First-principles data

Q: What does anisotropic Eliashberg theory in r2SCAN give for rhombohedral ZrNbC₂ in R3̄m, no. 166 (spin-orbit: if heavy)?
A: The superconducting temperature by anisotropic Eliashberg theory in r2SCAN, with any correction for spin-orbit coupling is 6.9 K.

Task: estimate the r²SCAN result for CuInSeS in Pmm2.
Answer: magnetic moment 0.00 μB per atom

Q: What does r2SCAN+U give for tetragonal Pt₂TiO₄(103) in I4₁/amd, no. 141?
A: The surface energy is 0.95 J/m².

Task: estimate the r²SCAN result for rhombohedral BiScGaO₄ in R3̄m, no. 166.
Answer: shear modulus 53 GPa and Young's modulus 143 GPa

Q: What does a fit to the RPA's screening (on r2SCAN's bands) give for orthorhombic Be₃TeSe₂ in Cmc2₁, no. 36?
A: The inverse range of the screening is 1.25 Å⁻¹.

Q: What does HSE06 give for rhombohedral SiB₂S₃ in R3̄, no. 148?
A: The calculated band gap is 0.00 eV.

Q: What does r²SCAN give for orthorhombic CuAl₄As₃TeSe in Imm2, no. 44?
A: The calculated band gap is 0.87 eV.

Q: What does r²SCAN give for orthorhombic Ag₃Au₃In in Imm2, no. 44?
A: The volume is 18.1 Å³ per atom.